| crystal | symmetry | system | theory | remark | result |
|---|---|---|---|---|---|
| Be1 S2 Zn1 | P-4m2 | -3.6% uniaxial strain parallel to [100] | DFT (LDA) | - | mean electron effective mass 0.39 electron masses |
| HfVMoC2 | R3m | - | PET-OMat-S (machine-learned potential) | without LO-TO splitting | highest zone-center phonon frequency 652 cm⁻¹ |